N diffusion along the Σ7 (0001) twist grain boundary in hcp Ru by RPBE (remark: the same calculation in r2SCAN missed its lab check) -> Q = E_f + Em along [3-1-20] (E_f = 0 if no defect must form) 1.49 eV, Q = E_f + Em along [-15-40] (E_f = 0 if no defect must form) 1.49 eV, activation energy difference relative to bulk diffusion, along the easiest direction 0.62 eV, activation enthalpy of s·δ·Dgb relative to volume diffusion, lowest-energy direction -0.75 eV